interstitial O near the interface of amorphous La2O3 on amorphous SiO2, 4.4 Å into the amorphous La2O3 from interface 1, bonded to 2 La + 1 Si at charge +2, bonded to 2 La + 1 Si at charge -2 by TASK (remark: one site in one model; the defect moves or rebonds away from this site; its depth differs with its charge; the same calculation in HSE06 missed its lab check) -> thermodynamic transition level ε(+2/0) relative to the valence band maximum of amorphous La2O3 0.57 eV
V_O near the a-La2O3/a-HfO2 interface, a-La2O3 side, 2.3 Å from interface 1, site with 4 La nearest neighbors by HSE06 (remark: one site in one model; a metastable level; the glass itself may hold the carrier; includes a wider rearrangement of the stack; this method missed its lab check) -> thermodynamic transition level ε(+1/0) relative to the valence band maximum of amorphous La2O3 3.74 eV, (+1/0) charge transition level below the CBM of amorphous La2O3 0.98 eV, thermodynamic transition level ε(+1/0) relative to the valence band maximum of amorphous HfO2 4.43 eV, (+1/0) charge transition level below the CBM of amorphous HfO2 1.12 eV